Computed values

We ran rev-vdW-DF2 on CH₃CHCH adsorbate on Mo₅Si₃(110), Si-terminated (remark: this method missed its lab check) and found that its E_f (vs. CH₄(g), H₂(g)) is 2.06 eV.
We ran transition-state theory on rev-vdW-DF2//r2SCAN+rVV10 on the reaction O-H* + HfCl4 → O-HfCl3* + HCl at a full inhibitor layer of acetic acid (bound by AcOH + OH* → C2H3O2* + H2O; 3.4 per nm²), less one molecule per cell, on native oxide of tungsten, modeled as amorphous WO₃ with 4.1 OH per nm² (surface cell area 1.46 nm², p = 10 Pa) (remark: not checked against measurements; one patch of a glass that a learned potential made; with estimated vibrations) and found that its log10(k_rev/s⁻¹) at 250 °C is 12.4 and its log10 γ (γ = reaction probability per collision) at 250 °C is -1.8.
We ran PBEsol on HSE06 geometries on interstitial Si in diamond cubic Si [Fd-3m] (charge +1, spin 1/2, about C3v symmetry, nucleus: Si with 4 Si at 2.38 to 2.39 Å, 2.79 Å from the atom with the most spin) (remark: this charge is never the stable one) and found that its spin-up minus spin-down electron count in the atom's Voronoi cell is 0.014 electrons.
We ran r2SCAN+rVV10 on the reaction SiMe3(NMe2) → SiMe3* + NMe2* (dissociative adsorption) on bare amorphous Al2O3 (1.11 nm² cell) (remark: one patch of a glass that a learned potential made) and found that its ZPE contribution to E_a (from the adsorbed state) is -0.02 eV, its vibrational zero-point contribution to the saddle-point energy relative to the reactants at infinite separation is -0.01 eV, its zero-point correction to the adsorption energy of the unreacted molecule is 0.01 eV and its zero-point correction to the reaction energy (from the separated reactants to the product) is 0.01 eV.
When the etch step *AlF + *F → AlF2(g) (the Al is an adatom, and takes F from the terrace) on Al(111) with 3.6 F per nm² on its terrace (1.10 nm² cell) is calculated with r2SCAN+rVV10 (remark: the open-shell product is less sure), the ΔE_ZPE for the reaction to the separated products is -0.03 eV.
When tetrakis(dimethylamido)hafnium adsorbed on a full inhibitor layer of methoxytrimethylsilane (bound by SiMe3(OMe) + H* → SiC3H9* + CH4O; 2.5 per nm²), less one molecule per cell, on OH-terminated amorphous HfO₂ (6.7 OH nm⁻²) (surface cell area 1.19 nm²) is calculated with rev-vdW-DF2//r2SCAN+rVV10 (remark: not checked against measurements; one patch of a glass that a learned potential made), the non-dissociative adsorption energy (negative if bound) is -0.83 eV.
We ran r²SCAN on wurtzite Al₀.₇₅Sc₀.₂₅N doped with O (6.25% of anion sites), charge-compensated by cation vacancies (2.08% of cation sites) ((0001) layer biaxially strained by -2%, one quasi-random Al₃₅Sc₁₂N₄₅O₃ structure, one polar domain) (remark: the same calculation in r2SCAN+rVV10 missed its lab check) and found that its d33,f (clamped film, out-of-plane) is 5.01 pm/V.
We ran r2SCAN (VASP) on Sc_In at the ISF on the (111) plane in indium phosphide [#216] (defect charge of 0) and found that its Bader charge of Sc at the site nearest the fault plane is 1.7 e, its minimum Sc–P separation for the site nearest the fault plane is 2.564 Å, its off-center displacement of Sc at the site closest to the fault plane is 0.02 Å, its Bader charge of Sc far from the fault is 1.7 e, its minimum Sc–P distance far from the fault plane is 2.561 Å and its Sc off-site displacement (far from the fault plane) is 0.00 Å.
We ran r2SCAN + transition-state theory on interstitial H in amorphous In-Ga-Zn oxide (In:Ga:Zn = 5:1:3) (mean over samples) (remark: a learned potential made the glass; the activation energy is too high, to judge by measurements) and found that its trap-limited defect diffusivity at 100 °C as log10(D in cm²/s), E_F at the CBM, trapping in charge state -1 is -19.4, its trap-limited defect diffusivity at 200 °C as log10(D in cm²/s), E_F at the CBM, trapping in charge state -1 is -15.6, its trap-limited defect diffusivity at 300 °C as log10(D in cm²/s), E_F at the CBM, trapping in charge state -1 is -13.1 and its trap-limited defect diffusivity at 400 °C as log10(D in cm²/s), E_F at the CBM, trapping in charge state -1 is -11.3.
We ran HSE06 (relaxed in HSE06) on a single O₂ molecule in an interstitial position in amorphous 3:1 In-Ga oxide (site bordering a void, molecular O₂ with S = 1 for q = 0, O–In bond length 2.64 Å, other O without metal bonds) (remark: a learned potential made the glass; not checked against measurements, and a related check on crystals missed; one site in one model) and found that its effective electron correlation energy (U) is 0.37 eV.
We ran harmonic transition-state theory on optB88-vdW//rev-vdW-DF2 on the reaction CH2CH2CHC* → CHCH2CHC* + H* on Rh(211) (remark: the same calculation in rev-vdW-DF2 missed its lab check on barriers) and found that its log10 of the forward rate constant in s⁻¹ at 200 °C is 8.9, its log10 of the forward rate constant in s⁻¹ at 300 °C is 9.6, its log10 of the forward rate constant in s⁻¹ at 400 °C is 10.1 and its log10 of the reverse rate constant in s⁻¹ at 300 °C, per site at unit coverages is 7.5.
We ran r2SCAN+rVV10 on monoclinic (P21/c) Hf0.5Zr0.5O2 with Ca on 3.12% of the cation sites and compensating vacancies on 1.56% of the O sites (clamped to the polar phase's (001) plane at -1% biaxial strain, in its own lowest orientation, one quasi-random Zr16Hf15CaO63 cell) (remark: not checked against measurements) and found that its mean static dielectric constant at fixed strain is 17.8, its out-of-plane static permittivity at fixed strain, long axis along the film normal and twofold axis in plane is 15.3, its mean optical dielectric constant is 4.70, its lowest principal static dielectric constant at constant strain is 14.9, its intermediate principal low-frequency dielectric constant at constant strain, ionic plus electronic is 18.9 and its highest principal static relative permittivity at constant strain is 19.6.
When a Ga atom (bonded to 4 O at 1.79 to 2.09 Å and 1 Cl at 2.52 Å; bonded to the added Cl; 0.5 Å into the amorphous InGa3Zn2O8 from the interface) at an O vacancy with added Cl (charge +1; 0.8 Å into the amorphous InGa3Zn2O8 from the interface) in a stack of amorphous Al2O3 on amorphous InGa3Zn2O8 is calculated with PBEsol ΔSCF on HSE06 geometries (remark: atoms' shifts narrowly missed their lab check; one small model of the interface), the Ga 2p BE shift vs. the same atom without the defect is 0.73 eV, the Ga 2p initial-state shift referenced to the same atom without the defect is 0.80 eV and the core-hole screening contribution to the Ga 2p shift with respect to the same atom in the absence of the defect is -0.07 eV.
We ran r2SCAN+rVV10 on a Cl atom (in Cl3Ti; bonded to Ti; accepting an H bond from N; Cl-Ti 2.43 Å) of the adsorbed product of the step N-H* + TiCl4 → N-TiCl3* + HCl on TiN(111) slab capped by a complete layer of NH in place of the next N plane (areal coverage of 1.08 per square nanometer) (remark: an idealized termination; the product may have lower forms) and found that its acceptor···H separation in the H bond accepted from N–H is 2.24 Å and its perpendicular height above the outermost heavy atom of the adsorbate-free substrate is 2.7 Å.
When Al₄Ca [#139] (0.2 at% Ca above stoichiometry) is calculated with r2SCAN + dilute-defect thermodynamics (remark: this method missed its lab check on diffusion in compounds; a lower path may exist), the Q_eff(V_Ca, ⟂ c, 300 °C) = E_f + E_m is 5.01 eV, the E_a = E_f + E_m for diffusion in the ab plane mediated by Al antisite-vacancy pairs at 300 °C, effective value is 6.76 eV, the Q_eff for basal-plane diffusion via divacancies at 300 °C, E_f + E_m is 4.14 eV and the effective activation energy of diffusion perpendicular to the c axis at 300 °C, Ca interstitial mechanism, formation and migration included is 3.82 eV.
When the F_N defect in c-boron nitride is calculated with DD-RSH-CAM, the emission FWHM at room temperature for hole capture in charge state +1 is 0.53 eV.